DFT results

Calculations on monoclinic AlInBP3 (Cm, #8) (+1.2% uniaxial strain along [010]) with WC yield a calculated minimum direct energy gap of 0.637 eV.

With DD-RSH-CAM, we obtain for orthorhombic Zn2MgTe3 (C2221, #20) a calculated minimum direct energy gap of 2.824 eV.

With LDA, we obtain for Ba2SeTe (R3m) a calculated minimum direct energy gap of 1.931 eV.

Calculations on NaHS (P21/m) (on the lattice of NaHSe) with r²SCAN yield a calculated minimum direct energy gap of 3.568 eV.

With HSE, we obtain for YScCS (P-3m1) (remark: doubtful) a calculated minimum direct energy gap of 1.061 eV.

With r2SCAN+D3(BJ), we obtain for LaBrI2 (Cmcm) (+3% biaxial strain in the (010) plane, other dimensions held) a calculated minimum direct energy gap of 2.875 eV.

Calculations on orthorhombic Ga3BP3As (Amm2, #38) with GGA-PBEsol yield a calculated minimum direct energy gap of 0.889 eV.

With r²SCAN, we obtain for hexagonal AlKGe (P-6m2, #187) a calculated minimum direct energy gap of 0.862 eV.

Calculations on rhombohedral RhLiNa2Cl6 (R3, #146) (+1.6% uniaxial strain along [0001], other dimensions held) with r2SCAN+rVV10+SOC yield a calculated minimum direct energy gap of 2.263 eV.

With GGA-PBEsol, we obtain for monoclinic Zn2SrF6 (C2/m, #12) (-1.2% biaxial strain in the (001) plane) a calculated minimum direct energy gap of 4.759 eV.

With evGW0@r2SCAN, we obtain for tetragonal magnesium sulphide (MgS) (P42/mnm, #136) (on the lattice of MgSe) a calculated minimum direct energy gap of 4.812 eV.

Calculations on rhombohedral ordered Cd0.75Mg0.25S0.5Te0.5 (R3m, #160) with M08-SO yield a calculated minimum direct energy gap of 2.424 eV.

Calculations on Sc4GaN5 (Immm) (on the lattice of Sc4InN5) with HSE yield a calculated minimum direct energy gap of 1.911 eV.

With evGW0@r2SCAN, we obtain for trigonal B3As2Sb (P3m1, #156) (-1.5% biaxial strain in the (10-10) plane) a calculated minimum direct energy gap of 2.338 eV.

With DD-PBE0, we obtain for trigonal AlSiP (P3m1, #156) (-1.5% uniaxial strain along [0001]) a calculated minimum direct energy gap of 2.384 eV.

Calculations on loellingite iron diarsenide (at 2 GPa) with HSEsol (remark: doubtful: the k-points may have missed a band edge, or a crossing of bands) yield a calculated minimum direct energy gap of 1.714 eV.